DFT results

- gas-phase oxidative addition Ir(MeCp) + HI → IrH(MeCp)I: CCSD(T)//ωB97X-D3(BJ) (remark: the same calculation in ωB97M-V missed its lab check on transition metals' reaction enthalpies; strong spin-orbit coupling is left out) ΔrH(298 K) -403.6 kJ/mol
- amorphous 2:1:3 indium-gallium-zinc oxide, Zn atom (bonded to 3 O; 3.24 Å from the defect) at interstitial H (charge +1; as a hydroxyl; nearest metals Ga at 2.4 Å, In at 2.6 Å, In at 2.7 Å, In at 2.8 Å and In at 3.1 Å): HSE06 on r2SCAN geometries (remark: such values missed their lab check; a learned potential made the glass) ⁶⁷Zn quadrupolar coupling constant C_Q 55.1 MHz
- gaseous Hf(NMe2)3(NEtMe), name: tris(dimethylamido)(ethylmethylamido)hafnium: ωB97X-D3(BJ) Hirshfeld charge q(Hf) 0.70 e, Hirshfeld charge per dimethylamido ligand -0.18 e, net Hirshfeld charge on the ethylmethylamide ligand -0.14 e
- MgO [Fm-3m], interstitial Al, charge +3: HSE direction-independent on-site spring constant k of aluminum 41.1 eV/Å²
- gas-phase reaction Zn(guan)2 → Zn(guan) + guan, guan: N,N'-diisopropyl-2-dimethylamidoguanidinato: PBE0-D3(BJ) Zn-N bond length to the leaving ligand in the reactant 2.022 Å, total Wiberg-Mayer bond index to the leaving ligand 0.50, Bader fragment charge of the leaving ligand before dissociation -0.59 e, electronic dissociation energy to unrelaxed fragments 447 kJ/mol
- tetragonal ZrO2 in P42/nmc with Ga at 3.12% and Sc at 3.12% of the cation sites and O vacancies at 1.56% of the O sites for charge neutrality, stress-free, one quasi-random Zr30GaScO63 cell: LDA (remark: not checked against measurements) shortest cell edge in the pseudocubic setting 5.028 Å, median of the three pseudocubic lattice parameters 5.029 Å, longest pseudocubic axis 5.082 Å
- antiparallel bilayer of ZrSe2 with its upper layer shifted 1/6 of the cell's long diagonal from AbC CbA stacking, at -2% biaxial strain, sites lettered from the bottom, anions in capitals, AbC AcB is at 1/3: r2SCAN+rVV10 (remark: not checked against measurements) energy difference relative to the AbC AcB stacking configuration 40.91 meV per unit cell, distance from the top atomic plane of the lower layer to the bottom atomic plane of the upper layer 3.444 Å, electrostatic potential difference (vacuum above minus vacuum below) 17.1 mV
- gas-phase reaction GaMe(OMe)2 → Ga(OMe)2 + Me: a collision-limit estimate on ωB97M-V//PBE0-D3(BJ) (remark: not checked against measurements) log10 k∞ (s⁻¹), upper bound, 200 °C -17.3, log10 k∞ (s⁻¹), upper bound, 300 °C -11.1, log10 k∞ (s⁻¹), upper bound, 400 °C -6.8
- B4 OZn, Zn vacancy neighboring Sn replacing Zn (V_Zn–Sn_Zn), charge +2, spin 1, about Cs symmetry, nucleus: Zn with 4 O at 1.97 to 1.98 Å, 3.55 Å from the atom with the most spin, mean of 2 alike: HSE (remark: the isotropic part lacks core polarization) ⁶⁷Zn principal hyperfine coupling constant (smallest in magnitude) -0.83 MHz, intermediate-magnitude principal value of the ⁶⁷Zn hyperfine tensor -0.97 MHz, ⁶⁷Zn HFC tensor eigenvalue of greatest magnitude -1.08 MHz
- gas-phase dissociative electron attachment e⁻ + SnH(NMe2)2 → SnH(NMe2) + NMe2⁻: B2GP-PLYP-D3(BJ)//ωB97X-D3(BJ) (remark: not checked against measurements) minimum energy thermochemically required for the reaction at 0 K 0.51 eV
- tetragonal O2Zr, La replacing Zr (La_Zr): r²SCAN (remark: this charge state isn't settled) r_min(La–O), charge state q = +1 2.31 Å, Δr(La) from the lattice site, q = +1 0.10 Å
- gas-phase dissociative electron attachment e⁻ + Mg(OH)(OEt) → Mg(OH)⁻ + OEt: ωB97M-V//ωB97X-D3(BJ) (remark: not checked against measurements; a structure keeps a stray imaginary mode) minimum energy thermochemically required for the reaction at 0 K 2.84 eV
- amorphous SiO2 with 4.1 OH per nm², full inhibitor layer of butylamine (bound by BuNH2 + OH* → C4H10N* + H2O), 1.45 nm² cell, 3.4 molecules per nm²: ωB97M-V//r2SCAN+rVV10 (remark: r2SCAN+rVV10 missed its lab check on layers' densities and losses; one patch of a glass that a learned potential made; the full layer is unfavourable at 200 °C and 100 Pa; the slab has a lower form; this layer may not form) average ΔE of reaction per molecule 0.11 eV, adsorption reaction energy of the weakest-bound molecule in the layer (negative = exothermic) 0.22 eV
- benzotriazole adsorbed on fluorinated monoclinic HfO2(-111), with 18.3 F per nm², coverage 0.76 per nm², intact: r2SCAN+rVV10 (remark: not checked against measurements; the surface is metastable, as it has a lower form; a bond of the surface opens) adsorption energy, negative when adsorption is favourable -1.72 eV
- O/TiN(100) at a coverage of 2.8 atoms/nm² on the initially bare surface, recoil ejection of O from the surface, kick along the outward normal to the O atom, which has 1 O-Ti bond to the surface and is outermost, 0.71 nm² cell at 0 K: r²SCAN oxygen–titanium bond length to the surface before the kick 1.65 Å, pre-kick Bader charge of the kicked O -0.91 e, mean Bader charge on the bonded Ti neighbors before the kick 1.93 e
- CH2C(O)O(a) → CH2(a) + CO2(a) on the molybdenum (111) surface: harmonic transition-state theory on r2SCAN+rVV10//rev-vdW-DF2 (remark: the same calculation in rev-vdW-DF2 missed its lab check on barriers) log10 kf(200 °C) in s⁻¹ 0.5, log10 kf(300 °C) in s⁻¹ 2.8, log10 kf(400 °C) in s⁻¹ 4.4, log10 of the reverse rate constant in s⁻¹ at 300 °C, per site at unit coverages 4.0
- F on H-saturated Ge(100)-2×1 (one H per dimer atom), coverage 0.78 per nm²: rev-vdW-DF2//r2SCAN+rVV10 (remark: not checked against measurements; a bond of the surface opens) adsorption energy, negative when adsorption is favourable -3.35 eV, ΔE_ads relative to ½ F2(g) -2.17 eV
- a-Si3N4 surface bearing 4.3 NH2 groups and 4.3 NH groups per nm², reaction N-H* + Ru(PhEt)(Et-chd) → N-Ru(Et-chd)(PhEt·H)* (Ru(PhEt)(Et-chd) = (1-ethyl-1,4-cyclohexadiene)(ethylbenzene)ruthenium) at a full inhibitor layer of acetylacetone (enol) (bound by Hacac + NH2* → C5H7O2* + NH3; 3.4 per nm²), less one molecule per cell,, 1.16 nm² cell: optB88-vdW//r2SCAN+rVV10 (remark: not checked against measurements; a higher saddle may lie on the way; its edge-sharing tetrahedra may be unusually reactive; one patch of a glass that a learned potential made; the slab has a lower form) transition-state energy relative to the separated reactants 1.65 eV, activation barrier from the adsorbed state 2.77 eV, ΔE‡ shift of the TS level by the inhibitor (inhibited − uninhibited, best site on each) 0.93 eV
- low-k organosilicate glass (SiCOH) with a 1:1 CH3:Si ratio (Si22C22O33H66 supercell), reaction Si-CH3 + HF → Si-F + CH4 of one molecule with one Si-CH3 bond, at one 1.85 Å bond picked for a low transition state, with the attacked Si bonded to 2 O and 2 C, and the leaving C to 3 H and 1 Si at angles of 111°, 111° and 113° to the bond: transition-state theory on r2SCAN+rVV10 (remark: not checked against measurements; the glass is a bond-switching model; no tunnelling or back reaction) log₁₀(k0/s⁻¹) at 25 °C, with the zero-point term absorbed into the prefactor k0 13.6, log₁₀ k (k in s⁻¹, from the reactant complex, 400 °C) -0.4, log₁₀ k_eff (effective rate per bond in s⁻¹, equilibrium with 1 bar gas, 400 °C) -3.7, log₁₀(k0/s⁻¹) at 400 °C, with the zero-point term absorbed into the prefactor k0 12.7, log₁₀ k (k in s⁻¹, from the reactant complex, 900 °C) 4.9, log₁₀ k_eff (effective rate per bond in s⁻¹, equilibrium with 1 bar gas, 900 °C) 0.3
- polar orthorhombic (Pca21) ZrO2 with Gd on 12.5% of the cation sites and Nb on 12.5% of the cation sites, stress-free, one quasi-random Zr24Gd4Nb4O64 cell, lowest unconstrained path found for polarization reversal in 32 formula units: r2SCAN+rVV10 (remark: the saddle is unconfirmed; 4f levels left out) transition-state volume per cation 34.76 Å³, calculated band gap Eg (at the transition state) 3.74 eV
- Ge in place of Ga at the 180° domain wall on (10-10) in wurtzite GaN, the zigzag inversion boundary IDB*, charge +1, one defect per 99 Å² of wall, wall moving held flat: LDA on r2SCAN+rVV10 geometries (remark: not checked against measurements) activation energy for motion of an equal area of pristine domain wall 3.459 eV
- monoclinic HfO2(001) on amorphous SiO2, O atom (bonded to 2 Hf at 1.92 to 1.93 Å with an angle of 139°; 2.3 Å from the defect's centre; 0.3 Å into the monoclinic HfO2 from the interface) at interstitial H (charge -1; 1.2 Å into the monoclinic HfO2 from the interface) in a stack: PBEsol ΔSCF on HSE06 geometries (remark: atoms' shifts narrowly missed their lab check; one small model of the interface) O 1s core-level shift (CLS) referenced to the same atom in the defect-free cell -0.41 eV, initial-state part of the defect-induced O 1s BE shift (same atom, with vs. without the defect) -0.38 eV, core-hole screening contribution to the O 1s shift with respect to the same atom in the absence of the defect -0.03 eV
- In2LiPd [Fm-3m], r2SCAN structure: PBEsol + Boltzmann transport with a constant mean free path (remark: the same calculation in r2SCAN missed its lab check) Hall carrier density at 295 K from the absolute value of the average Hall coefficient 10.4 ×10²² cm⁻³, μH/λ at 295 K (mean free path λ in nm) 0.494 cm²/Vs
- Si2CN4 [Aea2], As on C's site, with chemical potentials relative to the elements of 0 eV for As and 0 eV for C: r2SCAN with HSE06 band edges (remark: the host itself is unstable; the chemical potentials are unsure; not converged with the cell's size; not checked against measurements) E_form at the VBM (q = +1) 2.54 eV, E_form at the VBM (q = -1) 4.98 eV, formation energy for EF in the middle of the band gap 2.10 eV